Task: estimate the OFR2 result for LiZrGe (space group I4/mmm).
Answer: formation energy -0.64 eV/atom

Q: What does SevenNet-0 (machine-learned potential) give for CuRhCe$_2$Ge$_4$ (space group Amm2)?
A: The formation energy is -0.71 eV/atom.

Task: estimate the r²SCAN result for ZnRbCsH$_4$ (space group Cmcm).
Answer: formation energy -0.17 eV/atom

Task: estimate the HSE result for Hg$_3$MgSTe$_3$ (space group Pmm2) (remark: doubtful: it includes the strain energy of another functional's geometry).
Answer: formation energy -0.49 eV/atom

Q: What does LDA give for MgHg$_2$STe$_2$ (space group I$\bar{4}$m2)?
A: The formation energy is -0.39 eV/atom.

Q: What does r²SCAN give for InNi$_2$ (space group Fd$\bar{3}$m)?
A: The formation energy is -0.02 eV/atom.

Q: What does GGA-PBEsol give for Lu$_4$AgLi$_3$S$_8$ (space group P$\bar{3}$m1)?
A: The formation energy is -1.70 eV/atom.

Task: estimate the r2SCAN+D3(BJ) result for PbCa$_2$I$_6$ (space group P$\bar{3}$1m).
Answer: formation energy -1.74 eV/atom

Q: What does HSE give for CoTa$_7$ (space group Im$\bar{3}$m)?
A: The formation energy is 0.11 eV/atom.

Task: estimate the SevenNet-0 (machine-learned potential) result for SnZrMg$_2$N$_4$ (space group P2/m).
Answer: formation energy -0.81 eV/atom

Q: What does GGA-PBEsol give for Pb$_2$PdAgPt$_4$ (space group I4/mmm)?
A: The formation energy is -0.08 eV/atom.

Task: estimate the r²SCAN result for Ag$_3$C (space group P6$_3$22).
Answer: formation energy 0.97 eV/atom

Q: What does vdW-DF-cx give for Ta$_4$P$_5$ (space group I4/m) (remark: doubtful: it includes the strain energy of another functional's geometry)?
A: The formation energy is -0.57 eV/atom.

Q: What does HSE give for AuIr$_2$CoY$_2$ (space group C2/m)?
A: The formation energy is -0.73 eV/atom.

Task: estimate the rMS-RPBEl result for Al6MoO12 (space group R-3) (remark: doubtful: it includes the strain energy of another functional's geometry).
Answer: formation energy -2.49 eV/atom

Task: estimate the mBEEF result for Ga$_2$ScLuO$_6$ (space group P$\bar{3}$) (remark: doubtful: it includes the strain energy of another functional's geometry).
Answer: formation energy -2.98 eV/atom